Task: estimate the one-shot HSE06 on r2SCAN+rVV10 orbitals and geometries result for a free-standing (101) film of 8 cation layers cut from polar orthorhombic (Pca21) Hf0.5Zr0.5O2 (polar axis c, Hf and Zr in alternate planes, with 3 × (O replaced by 2 F) on each face per 37 Å² cell) (remark: not checked against measurements; the bare film is only metastable; it may have no barrier to the lower form; only metastable).
Answer: ΔIP vs. bare film (bulk VBM reference, mean of both surfaces) 2.91 eV

Q: What does one-shot HSE06 on r2SCAN+rVV10 orbitals and geometries give for a free-standing (100) film of 6 cation layers cut from body-centred tetragonal (P42/mnm) ZnO (indexed on a 5.5 × 5.5 × 3.3 Å cell, 2×1 cell, with 2 H2O taken up on each face per 36 Å² cell) (remark: not checked against measurements; sensitive to the arrangement of H)?
A: The ΔIP vs. bare film (bulk VBM reference, mean of both surfaces) is -0.43 eV.

Q: What does HSE06 on r2SCAN+rVV10 geometries give for an isolated slab with 6 metal-atom layers built from bulk antipolar Pbca HfO2 in the (100) orientation (HCl adsorbed on both surfaces at 2 per 26 Å² each, indexed to lattice parameters 10.0, 5.2 and 5.0 Å) (remark: not checked against measurements; the bare film is only metastable; sensitive to the arrangement of H)?
A: The ΔIP vs. bare film (bulk VBM reference, mean of both surfaces) is 0.94 eV.

Task: estimate the one-shot HSE06 on r2SCAN+rVV10 orbitals and geometries result for an unsupported 6-cation-layer ZrO2 (001) slab cleaved from the monoclinic P21/c phase (3 H2O adsorbed on each surface per 27 Å² cell) (remark: not checked against measurements; sensitive to the arrangement of H).
Answer: ΔIP vs. bare film (bulk VBM reference, mean of both surfaces) -1.51 eV